Calculated properties

With r2SCAN+rVV10, we obtain for Pm-3n Nb3Ge(100) on P43212 ZnP2(001) (remark: this method failed a lab check: work of separation) an interfacial work of separation of 2.76 J/m2.
With r2SCAN+rVV10, we obtain for Bi(0001) on a Si-terminated W5Si3-structured W5Si3(110) substrate an interfacial work of separation of 0.89 J/m2, a contact angle (CA) of 0 degrees and an interlayer distance at the interface of 1.92 angstrom.
Calculations on P-3m1 CaMg2Sb2(0001) on I-42d ZnGeP2(110) with r2SCAN+rVV10 yield an interfacial work of separation of 0.86 J/m2, a minimum interfacial distance of 2.44 angstrom and a dipole potential step across the interface of -1.83 eV.
With r2SCAN+rVV10, we obtain for Pt(001) on a zircon-structured ZrSiO4(100) substrate (remark: this method failed a lab check: a work of adhesion's change between two substrates) an interfacial work of separation of 1.13 J/m2, a work of adhesion W_ad (at most 2γ_metal) of 1.13 J/m2 and a contact angle (CA) of 123 degrees.
Experiment gives Pt on C (graphite) a work of adhesion of 1.83 J/m² (2073 K, liquid metal, contact angle). Calculations on Pt(111) on a C(111) (diamond type) substrate with r2SCAN+rVV10 (remark: this method failed its lab check) yield an interfacial work of separation of 2.08 J/m2, a work of adhesion W_ad (at most 2γ_metal) of 2.08 J/m2 and a contact angle (CA) of 91 degrees.
Calculations on L12 ScRh3(110) on top of tetragonal ZnGeAs2(110) with r2SCAN+rVV10 (remark: this method failed a lab check: work of separation) yield an interfacial work of separation of 3.34 J/m2.
Calculations on orthorhombic NiSi(001) on top of cubic CoGa(110) with r2SCAN+rVV10 yield an interfacial work of separation of 3.01 J/m2, a minimum interfacial distance of 2.26 angstrom and a contact potential V_c of -0.44 eV.
With r2SCAN+rVV10, we obtain for MAX-phase Ti2AlN(0001) on top of bcc W(111) an interfacial work of separation of 4.61 J/m2, a minimum interfacial distance of 2.48 angstrom and a contact potential V_c of 0.62 eV.
With r2SCAN+rVV10, we obtain for perovskite LaRhO3(001) on top of tetragonal AlInP2(100) [zincblende (110)] an interfacial work of separation of 2.65 J/m2, a minimum interfacial distance of 1.81 angstrom and a dipole potential step across the interface of -1.26 eV.
With r2SCAN+rVV10, we obtain for tetragonal CuAlSe2(110) on top of cubic BP(110) an interfacial work of separation of 0.98 J/m2, a minimum interfacial distance of 2.06 angstrom and a dipole potential step across the interface of -0.59 eV.
With r2SCAN+rVV10, we obtain for hexagonal AlB2(10-12) on top of rock-salt HoS(100) an interfacial work of separation of 2.08 J/m2, a minimum interfacial distance of 2.53 angstrom and a contact potential V_c of 2.63 eV.
Calculations on fcc Pd(100) on top of cubic PrN(100) with r2SCAN+rVV10 (remark: this method failed a lab check: work of separation) yield an interfacial work of separation of 2.28 J/m2.
Calculations on trigonal PtSe2(0001) on top of tetragonal AlGaAs2(112) [zincblende (110)] with r2SCAN+rVV10 (remark: this method failed a lab check: work of separation) yield an interfacial work of separation of 0.27 J/m2.
Calculations on Fm-3m NaCl(100) on Pm-3m PbTiO3(100) with r2SCAN+rVV10 yield an interfacial work of separation of 1.06 J/m2, a minimum interfacial distance of 2.53 angstrom and a dipole potential step across the interface of 0.36 eV.
With r2SCAN+rVV10, we obtain for P6/mmm TaB2(10-12) on Pmn21 Cu2MgSiSe4(010) (remark: this method failed a lab check: work of separation) an interfacial work of separation of 2.04 J/m2.
Calculations on tetragonal FePd(001) on top of monoclinic Gd3BiO3(100) with r2SCAN+rVV10 (remark: this method failed a lab check: work of separation) yield an interfacial work of separation of 2.04 J/m2.